Simulation summary

At the band alignment in G0W0 (on r²SCAN's bands) level, the (1 0 1) surface plane of Ag(C5H5N)(SCN) in P2_12_12_1 (atoms: as cut) shows a G0W0 ionization potential of 6.35 eV and an EA (G0W0) of 1.64 eV.
According to band alignment in G0W0 (on r²SCAN's bands), the (11-22) surface plane of Ge3S2Se in P3m1 (remark: a learned potential puts a cut that couldn't be used 0.10 J/m² lower) has a G0W0 ionization potential of 5.14 eV, an EA (G0W0) of 4.41 eV, a height of the G0W0 conduction band minimum above the proton reduction level at pH 7 of -0.38 eV, an E(O2/H2O) − E_VBM (G0W0, pH 7) of -0.12 eV and a lower of the G0W0 driving forces for HER and OER on the most stable facet at pH 7 of -0.38 eV.
At the band alignment in G0W0 (on r²SCAN's bands) level, the (0001) surface plane of As2GeSe4 in R-3m shows a G0W0 ionization potential of 5.49 eV, an EA (G0W0) of 4.81 eV, a height of the G0W0 conduction band minimum above the proton reduction level at pH 7 of -0.79 eV, an E(O2/H2O) − E_VBM (G0W0, pH 7) of 0.24 eV and a lower of the G0W0 driving forces for HER and OER on the most stable facet at pH 7 of -0.79 eV.
According to band alignment in G0W0 (on r²SCAN's bands), the (1 0 0) surface plane of lithium metasilicate (Li2SiO3) in Cmc2_1 has a G0W0 ionization potential of 8.33 eV and an EA (G0W0) of -0.70 eV.
According to band alignment in G0W0 (on r²SCAN's bands), the (11-20) surface plane of 8H-zinc sulfide in P6_3mc has a G0W0 ionization potential of 7.35 eV and an EA (G0W0) of 3.61 eV. Measurements on ZnS (phase not stated) find an ionisation energy of 7.5 eV (photothreshold) and an electron affinity of 3.9 eV (300 K).
According to band alignment in G0W0 (on r²SCAN's bands), the (0 0 1) surface plane of BrCrO4Sm in C2/m (remark: 4f levels left out) has a G0W0 ionization potential of 8.04 eV.
At the G0W0 from r²SCAN, with the vacuum from r²SCAN level, the (0001) surface plane of ilmenite potassium metaantimonate shows a G0W0 ionization potential of 5.69 eV and an EA (G0W0) of 0.10 eV.
At the band alignment in G0W0 (on r²SCAN's bands) level, the (1 1 0) surface plane of half-Heusler BiNiSc shows a G0W0 ionization potential of 4.07 eV, an EA (G0W0) of 3.55 eV, a hole barrier height Φ_h from GaAs (G0W0, most stable facet) of -1.66 eV, a limiting energy barrier from GaAs calculated with one-shot GW of -1.66 eV and a G0W0 conduction band offset relative to GaAs for the most stable surface of 0.61 eV.